[r2SCAN0] Sr8Ca7CuO16 (Fmmm): volumetric mass density = 4.41 g/cm^3, formation energy ΔEcp relative to the most competing phases = 107 meV per atom